the reaction Al(C2H5)(Cp)* → Al(Cp)* + C2H5* on Al/Cu-terminated θ-CuAl2(101)
functional: optB88-vdW//rev-vdW-DF2
remark: the same calculation in rev-vdW-DF2 missed its lab check
activation energy (E<sub>a</sub>) relative to the adsorbed reactant state: 0.58 eV

reaction Ir(CH2CHCHCH2)(Cp)* → Ir(Cp)* + CH2CHCHCH2* on Ir(211) precovered with 7.7 CO per nm², 1.82 nm² cell
functional: rev-vdW-DF2
remark: this method missed its lab check on clean surfaces' barriers; the saddle has no imaginary mode on a rigid slab
activation energy (E<sub>a</sub>) relative to the adsorbed reactant state: 0.31 eV
saddle-point energy with respect to the gaseous reactant: -2.57 eV
coverage-induced shift of the transition-state energy from its clean-surface value, both relative to the gas phase: 1.73 eV

the reaction N2O* → NO* + N* on Ru(0001) precovered with 2.9 PF3 per nm², 1.02 nm² cell
functional: rev-vdW-DF2
remark: this method missed its lab check on clean surfaces' barriers
activation energy (E<sub>a</sub>) relative to the adsorbed reactant state: 0.10 eV
reverse activation barrier from the separately adsorbed products: 2.23 eV
saddle-point energy with respect to the gaseous reactant: -1.08 eV
coverage-induced shift of the transition-state energy from its clean-surface value, both relative to the gas phase: 0.09 eV

decomposition of surface-bound MoO<sub>2</sub>I<sub>2</sub> to surface-bound MoOI<sub>2</sub> and O on Mo(321) already carrying 10.8 O adatoms per nm², 1.11 nm² cell
functional: optB88-vdW//rev-vdW-DF2
remark: the same calculation in rev-vdW-DF2 missed its lab check on clean surfaces' barriers; the layer rearranges into a higher form than its reference, and a lower one may exist; it may split as it lands; the barrier may be far too high, as the path may not begin at the reactant's lowest pose; the saddle has no imaginary mode on a rigid slab
activation energy (E<sub>a</sub>) relative to the adsorbed reactant state: 0.95 eV